Computed values

Formula, Case, Theory, Remark, TS C···H distance (bond cleavage) [Å], "abs(ν_imag) at the TS, rigid slab [cm⁻¹]", Bader charge on the adsorbate in the transition state (net) [e], ZPVE correction to the forward barrier height [eV]
reaction Rh(EtCp)(cod)* → Rh(cyclo[CCH2CH2CHCHCH2CH2CH])(EtCp)* + H* on Rh(211) precovered with 11.2 H per nm², "1.78 nm² cell, cod: 1,5-cyclooctadiene", rev-vdW-DF2, "the barrier may be too high, as the path starts above the reactants' lowest state", 1.59, 719, -0.02, -0.17